LDA predicts that Ga substituting for Ge (site 3 of 3) in Ca5Ge3O (space group Fmmm) (1 in 12) has a density of states N(E) averaged over approximately E_F ± 0.4 eV of 0.536 states/eV per atom.

PBEsol gives a Cd-for-Al substitution (site 3 of 3) in Sr2Au3AgAl4 (space group C222, #21) (on 1 of 12 sublattice sites) a density of states N(E) averaged over approximately E_F ± 0.4 eV of 0.474 states/eV per atom.

r2SCAN predicts that a neutral B monovacancy in Pd7B3 (space group P63mc, #186) (40-site supercell) has a density of states N(E) averaged over approximately E_F ± 0.4 eV of 0.344 states/eV per atom.

r2SCAN gives Zr3Cr2N5 (space group C2/m, #12) a density of states N(E) averaged over approximately E_F ± 0.4 eV of 0.350 states/eV per atom, a spin polarization ratio near the Fermi energy of 11.98 % and a largest on-site spin moment of 2.517 Bohr magnetons.

TM gives Y6NiIn2 (space group P-62m, #189) a density of states N(E) averaged over approximately E_F ± 0.4 eV of 1.336 states/eV per atom.

PBEsol gives CsKRhF6 (space group P3m1, #156) a density of states N(E) averaged over approximately E_F ± 0.4 eV of 0.572 states/eV per atom, a spin polarization ratio near the Fermi energy of -60.54 %, a largest on-site spin moment of 0.532 Bohr magnetons and an excess enthalpy over a mechanical mixture of P-3m1 Cs2RhF6 and P-3m1 K2RhF6 of 12.55 meV atom⁻¹.

r2SCAN predicts that a neutral B monovacancy in Ca3Ir2B (space group C2/c, #15) (24-site supercell) has a density of states N(E) averaged over approximately E_F ± 0.4 eV of 0.421 states/eV per atom.

r2SCAN+rVV10 gives orthorhombic SrCuO2 a density of states N(E) averaged over approximately E_F ± 0.4 eV of 0.174 states/eV per atom.

r2SCAN+D3(BJ) predicts that a neutral Si vacancy in YAuSi (space group P63mc) (24-atom cell) has a density of states N(E) averaged over approximately E_F ± 0.4 eV of 0.402 states/eV per atom.

PBEsol predicts that an Al-for-Ge substitution in SrAuCuGe2 (space group I-4m2, #119) (on 1 of 10 sublattice sites) has a density of states N(E) averaged over approximately E_F ± 0.4 eV of 0.341 states/eV per atom.

HSE12s gives Nb2VSi2 (space group P4/mbm, #127) a density of states N(E) averaged over approximately E_F ± 0.4 eV of 0.429 states/eV per atom.

PBEsol predicts that Ga4Se3S2 (space group C2/m, #12) has a density of states N(E) averaged over approximately E_F ± 0.4 eV of 0.210 states/eV per atom.

LDA gives a Sn-for-Pd substitution in Pd2In3 (space group P-3m1, #164) (16.7% Sn substitution) a density of states N(E) averaged over approximately E_F ± 0.4 eV of 0.353 states/eV per atom.

PBEsol predicts that LaAlGe (space group P-6m2, #187) has a density of states N(E) averaged over approximately E_F ± 0.4 eV of 0.306 states/eV per atom.

PBEsol predicts that a Ge-for-Pb substitution (6-fold site) in Pd3Pb2Se2 (space group R-3m, #166) (on 1 of 8 sublattice sites) has a density of states N(E) averaged over approximately E_F ± 0.4 eV of 0.397 states/eV per atom.

PBEsol predicts that SrZn3Sb3 (space group R-3, #148) (remark: doubtful) has a density of states N(E) averaged over approximately E_F ± 0.4 eV of 0.373 states/eV per atom.

PBEsol predicts that neutral Zn on the Si site in Ni9ZnSi2 (space group P4/mmm, #123) (48-site supercell) has a density of states N(E) averaged over approximately E_F ± 0.4 eV of 0.968 states/eV per atom, a spin polarization ratio near the Fermi energy of -21.33 %, a net spin magnetization integrated over the cell of 7.405 Bohr magnetons and a largest on-site spin moment of 0.324 Bohr magnetons.

LDA gives an In-for-Pd substitution in Ta2PdS6 (space group C2/m, #12) (on 1 of 5 sublattice sites) a density of states N(E) averaged over approximately E_F ± 0.4 eV of 0.136 states/eV per atom.

r2SCAN predicts that Fe3Pt2Ni3 (space group Pmmm, #47) has a density of states N(E) averaged over approximately E_F ± 0.4 eV of 0.578 states/eV per atom, a spin polarization ratio near the Fermi energy of -54.03 % and a largest on-site spin moment of 3.318 Bohr magnetons.

LDA gives a neutral O interstitial in Mg6CrMnO8 (space group P4/mmm) (32-atom cell) a density of states N(E) averaged over approximately E_F ± 0.4 eV of 0.059 states/eV per atom, a spin polarization ratio near the Fermi energy of 92.87 %, a net spin magnetization integrated over the cell of 16 Bohr magnetons and a largest on-site spin moment of 4.626 Bohr magnetons.

HSE06 predicts that In substituting for Ge in Hf5Ge3 (space group P63/mcm) (1 in 12) has a density of states N(E) averaged over approximately E_F ± 0.4 eV of 0.370 states/eV per atom.

HSEsol predicts that a neutral Ni vacancy in TiNiSi4 (space group C2/m) (36-atom cell) has a density of states N(E) averaged over approximately E_F ± 0.4 eV of 0.268 states/eV per atom.

r2SCAN predicts that Hf6Zn7 (space group R-3m, #166) has a density of states N(E) averaged over approximately E_F ± 0.4 eV of 0.786 states/eV per atom.

r2SCAN+SOC gives a neutral La vacancy (next to 3 As, 3 Ge and 8 La) in La10Ge3As3 (space group P31m) (48-atom cell) a density of states N(E) averaged over approximately E_F ± 0.4 eV of 0.898 states/eV per atom.

HSE06 gives Ge5SnSiC (space group Cm, #8) a density of states N(E) averaged over approximately E_F ± 0.4 eV of 0.072 states/eV per atom.

PBEsol predicts that TaCo4Ag (space group F-43m, #216) has a density of states N(E) averaged over approximately E_F ± 0.4 eV of 1.291 states/eV per atom, a spin polarization ratio near the Fermi energy of -46.49 % and a largest on-site spin moment of 0.836 Bohr magnetons.

HSE06 predicts that Zr2In9 (space group P-3, #147) has a density of states N(E) averaged over approximately E_F ± 0.4 eV of 0.371 states/eV per atom.

HSE03 gives a Hf-for-Ti substitution (site 2 of 3) in Ti4Pt3 (space group R-3, #148) (on 1 of 16 sublattice sites) a density of states N(E) averaged over approximately E_F ± 0.4 eV of 0.775 states/eV per atom.

LDA gives a neutral La monovacancy (next to 7 Ga and 4 La) in La3Ga3Al (space group P-1, #2) (28-site supercell) a density of states N(E) averaged over approximately E_F ± 0.4 eV of 0.732 states/eV per atom.

LDA predicts that a neutral Hf monovacancy (next to 4 C and 2 N) in HfZrCN (space group I-4m2, #119) (32-site supercell) has a density of states N(E) averaged over approximately E_F ± 0.4 eV of 0.249 states/eV per atom.

HSE06+D3(BJ) predicts that a neutral S vacancy (next to 2 Mo and 1 V) in VMo2TaS8 (space group Pmm2) (24-atom cell) has a density of states N(E) averaged over approximately E_F ± 0.4 eV of 0.264 states/eV per atom.

r2SCAN+D3(BJ) gives Bi substituting for Sn (next to 6 S) in ZrSnS2Te2 (space group P3m1) (1 in 8) a density of states N(E) averaged over approximately E_F ± 0.4 eV of 0.290 states/eV per atom.